Simulation summary

BaTaRhO6 in P312, Cl substituting for O, 5.56% Cl by r2SCAN → lattice parameter along the a axis 5.314 Å, cell parameter along the c axis 5.813 Å, mean dopant-site bond length (CN = 2) 2.539 Å, relative change in mean atomic volume 2.882 %
Sc2C in P-3m1, substitutional nitrogen impurity at the carbon site, on 1 of 9 sublattice sites by r2SCAN → lattice parameter along the a axis 3.310 Å, cell parameter along the c axis 5.627 Å, mean dopant-site bond length (CN = 6) 2.255 Å, relative change in mean atomic volume -1.368 %
ZnS in P3m1, substitutional tungsten impurity at the zinc site (site 3 of 8), on 1 of 24 sublattice sites by r2SCAN → lattice parameter along the a axis 3.813 Å, cell parameter along the c axis 24.96 Å, mean dopant-site bond length (CN = 4) 2.332 Å, relative change in mean atomic volume 0.342 %
Ba3SiCl2 in Immm, substitutional sulfur impurity at the chlorine site, on 1 of 10 sublattice sites by r2SCAN → lattice parameter along the a axis 4.779 Å, unit-cell parameter b 6.533 Å, cell parameter along the c axis 13.93 Å, mean dopant-site bond length (CN = 6) 3.229 Å, relative change in mean atomic volume -0.710 %
SmCoGe in Pnma by PBEsol → lattice parameter along the a axis 7.262 Å, unit-cell parameter b 4.316 Å, cell parameter along the c axis 6.556 Å, mass density 9.112 g/cm³, mean nearest-neighbor separation 2.542 Å, min. internuclear distance 2.385 Å
Ir7Al in Immm by r2SCAN → lattice parameter along the a axis 5.421 Å, unit-cell parameter b 5.428 Å, cell parameter along the c axis 7.666 Å, mass density 20.20 g/cm³, mean nearest-neighbor separation 2.711 Å, average distance from Al to its 12 nearest neighbors 2.712 Å
ScNiAl in P31m by r2SCAN → lattice parameter along the a axis 6.880 Å, cell parameter along the c axis 3.450 Å
In2Ga2Al3As7 in Cm, substitutional antimony impurity at the arsenic site (site 3 of 4), on 1 of 14 sublattice sites by r2SCAN → lattice parameter along the a axis 7.121 Å, unit-cell parameter b 28.93 Å, cell parameter along the c axis 4.116 Å, mean dopant-site bond length (CN = 4) 2.684 Å, relative change in mean atomic volume 1.784 %
TiAu2 in I4/mmm, Ni substituting for Au, 1 in 18 by r2SCAN → lattice parameter along the a axis 3.418 Å, cell parameter along the c axis 8.530 Å, mean dopant-site bond length (CN = 10) 2.749 Å, relative change in mean atomic volume -1.548 %
ZrSiO4 in I41/amd by HSE06 → lattice parameter along the a axis 6.615 Å, cell parameter along the c axis 5.972 Å, mass density 4.660 g/cm³, mean nearest-neighbor separation 1.708 Å, average distance from Si to its 4 nearest neighbors 1.622 Å; vs observed: a = 6.606, c = 5.991 Å (zircon, natural lunar, colorless), density 4.6 g/cm³ (zircon, pycnometry)
Li2CaMgCl6 in R3, substitutional copper impurity at the calcium site, on 1 of 4 sublattice sites by r2SCAN → lattice parameter along the a axis 6.421 Å, cell parameter along the c axis 17.71 Å, mean dopant-site bond length (CN = 6) 2.490 Å, relative change in mean atomic volume -2.597 %
Nb4SnC2S in P-6m2 by r2SCAN → lattice parameter along the a axis 3.299 Å, cell parameter along the c axis 12.64 Å
TaW2MoP4 in P-6m2, substitutional sulfur impurity at the phosphorus site (next to 3 Ta and 3 W), on 1 of 16 sublattice sites by r2SCAN → lattice parameter along the a axis 3.254 Å, cell parameter along the c axis 12.87 Å, mean dopant-site bond length (CN = 6) 2.492 Å, relative change in mean atomic volume -0.065 %
AgCd2GaTe4 in I-42m, Al substituting for Ga, 1 in 4 by r2SCAN → lattice parameter along the a axis 6.469 Å, cell parameter along the c axis 12.60 Å, mean dopant-site bond length (CN = 4) 2.636 Å, relative change in mean atomic volume 0.021 %
ordered Cd0.5Hg0.5S in Pmc21, substitutional tellurium impurity at the sulfur site (site 2 of 2), on 1 of 16 sublattice sites by r2SCAN → lattice parameter along the a axis 4.210 Å, unit-cell parameter b 7.268 Å, cell parameter along the c axis 6.859 Å, mean dopant-site bond length (CN = 4) 2.786 Å, relative change in mean atomic volume 2.010 %
ZrSiSe4 in I41/a by HSE06 → lattice parameter along the a axis 6.157 Å, cell parameter along the c axis 13.86 Å, mass density 5.501 g/cm³, mean nearest-neighbor separation 2.378 Å, average distance from Zr to its 8 nearest neighbors 2.810 Å